[CCSD(T)//PBE0-D3(BJ)] gas-phase reaction GaH2(tBu) → GaH2 + tBu (remark: not checked against measurements): bond dissociation enthalpy at 298 K = 276.5 kJ mol⁻¹
[CCSD(T)//PBE0-D3(BJ)] gas-phase reaction GaMe2(SiH3) → GaMe2 + SiH3 (remark: not checked against measurements): bond dissociation enthalpy at 298 K = 290.4 kJ mol⁻¹
[ωB97M-V//PBE0-D3(BJ)] gas-phase reaction Cu(OMe) → Cu + OMe (remark: not checked against measurements): bond dissociation enthalpy at 298 K = 242.9 kJ mol⁻¹, G(products) − G(reactants) at 298 K and 1 bar = 209 kJ mol⁻¹, G(products) − G(reactants) at 500 K and 1 bar = 185 kJ mol⁻¹, G(products) − G(reactants) at 700 K and 1 bar = 162 kJ mol⁻¹
[CCSD(T)//PBE0-D3(BJ)] gas-phase reaction InMe2(NMe2) → InMe(NMe2) + Me (remark: not checked against measurements): bond dissociation enthalpy at 298 K = 268.3 kJ mol⁻¹
[PBE0-D3(BJ)] gas-phase reaction PbEt → Pb + Et (remark: spin-orbit coupling is treated only roughly): bond dissociation enthalpy at 298 K = 118.9 kJ mol⁻¹, ΔS(298 K, 1 bar) for the reaction = 115 J/(mol K)
[CCSD(T)//PBE0-D3(BJ)] gas-phase reaction GeH2I2 → GeHI2 + H: bond dissociation enthalpy at 298 K = 324.5 kJ mol⁻¹
[PBE0-D3(BJ)] the gas-phase reaction PbCl → Pb + Cl (remark: spin-orbit coupling is treated only roughly): bond dissociation enthalpy at 298 K = 310.9 kJ mol⁻¹, ΔS(298 K, 1 bar) for the reaction = 79 J/(mol K)
[ωB97M-V//PBE0-D3(BJ)] gas-phase reaction Ge(OH)2 → Ge(OH) + OH (remark: not checked against measurements): bond dissociation enthalpy at 298 K = 443.5 kJ mol⁻¹, G(products) − G(reactants) at 298 K and 1 bar = 398 kJ mol⁻¹, G(products) − G(reactants) at 500 K and 1 bar = 368 kJ mol⁻¹, G(products) − G(reactants) at 700 K and 1 bar = 338 kJ mol⁻¹
[PBE0-D3(BJ)] gas-phase reaction LaCl2(OMe) → LaCl2 + OMe (remark: not checked against measurements): bond dissociation enthalpy at 298 K = 468.3 kJ mol⁻¹, ΔS(298 K, 1 bar) for the reaction = 142 J/(mol K)
[PBE0-D3(BJ)] the gas-phase reaction Al(guan)3 → Al(guan)2 + guan, guan: N,N'-diisopropyl-2-dimethylamidoguanidinato (remark: not checked against measurements): bond dissociation enthalpy at 298 K = 412.8 kJ mol⁻¹, ΔS(298 K, 1 bar) for the reaction = 270 J/(mol K)
[ωB97M(2)//PBE0-D3(BJ)] gas-phase reaction YCl2 → YCl + Cl (remark: not checked against measurements): bond dissociation enthalpy at 298 K = 477.6 kJ mol⁻¹
[CCSD(T)//PBE0-D3(BJ)] gas-phase reaction Bi(SiH3)Cl2 → BiCl2 + SiH3 (remark: not checked against measurements): bond dissociation enthalpy at 298 K = 198.3 kJ mol⁻¹